We ran r2SCAN+U+rVV10 on the (081) surface of Cu2O (Cmme) and found that its surface energy per unit area is 0.8 J/m².
We ran r²SCAN on Lu5Sc5Ir8Si20 (Amm2) and found that its mean atomic volume is 17 A^3/atom.
When Zr2WOs3 (R-3m, #166) is calculated with r²SCAN, the ρ is 15.08 g cm⁻³, the energy relative to competing phases is 50 meV/atom, the crystal binding energy relative to isolated atoms is 7.66 eV atom⁻¹ and the N(E_F) is 0.99 per eV per atom.
We ran r2SCAN+rVV10 on Zn6In5GaAs6Te6 (Pmm2, #25) and found that its mean atomic volume is 28 A^3/atom.
We ran r2SCAN+rVV10 on Sr3Pt2Sb2HI (R3m, #160) and found that its magnetic moment per atom is 0.0 μB/atom.
When Ti3TaN4 (Pm-3m) is calculated with r²SCAN, the shear modulus G is 195 GPa and the tensile modulus is 484 GPa.
When LiCuSiS3 (Cc) is calculated with HSE06, the calculated smallest valence-to-conduction band separation at the same k-point is 3.29 eV.
We ran r2SCAN+rVV10 on epsilon-Cu3Sn (Pmmn, #59) and found that its ρ is 9.29 g cm⁻³, its energy relative to competing phases is 18 meV/atom, its crystal binding energy relative to isolated atoms is 3.95 eV atom⁻¹ and its N(E_F) is 0.26 per eV per atom. When Cu3Sn (Pmmn) is measured, the density is 8.9 g/cm³ (orthorhombic Cu3Ti type).